{"formula": "Sb2SeTe2", "case": "sheet, -0.5% biaxial strain in its plane", "xc": "PBE", "lowest optical phonon frequency at Γ (imaginary shown as negative) [cm^-1]": 42.06}
{"formula": "TaSi", "sg": "Cmmm", "xc": "LDA", "crystallographic density Dx [g/cm3]": 11.49, "average nearest-neighbor distance [angstrom]": 2.562, "unit-cell parameter a [angstrom]": 3.505, "length of lattice vector b [angstrom]": 4.614, "unit cell dimension c [angstrom]": 3.737, "average distance from the Ta site to its 12 nearest neighbors [angstrom]": 2.809}